- Nb3Te5Se [Cm]: vdW-DF3-opt2 (remark: doubtful: it includes the strain energy of another functional's geometry) E_f -0.5 eV atom⁻¹
- PuOF [P4/nmm]: rMS-RPBEl (remark: doubtful: it includes the strain energy of another functional's geometry) E_f -3.2 eV atom⁻¹
- HfNb3Rh12 [Im-3m]: DFT (PBEsol) E_f -0.6 eV atom⁻¹
- CdO [Pm-3n]: DFT (PBEsol) E_f -0.9 eV atom⁻¹; vs lab value: CdO (fcc, Fm-3m): formation enthalpy = -258.2 kJ/mol (298 K)